* PrSmO<sub>3</sub> (space group P2/m, No. 10): SevenNet-l3i5 (machine-learned potential) compression modulus 124 GPa
* PbSi2C3 (space group Imm2), +0.8% uniaxial strain along [010]: DFT (PBE) volume per atom 12.8 A^3/atom
* IrCu (space group R-3m): PET-OMat-S (machine-learned potential) isotropic shear modulus μ (Hill approximation) 93.09 GPa, modulus of elasticity (Hill average) 245.7 GPa, elastic stiffness coefficient c<sub>11</sub> 423.5 GPa, elastic stiffness coefficient c<sub>12</sub> 176.8 GPa, elastic stiffness coefficient c<sub>13</sub> 134.1 GPa, elastic stiffness coefficient c<sub>33</sub> 333.3 GPa
* SnBiSbTe4 (space group I-4m2): DFT-LDA (remark: without LO-TO splitting) ω<sub>max</sub>(Γ) 110 cm⁻¹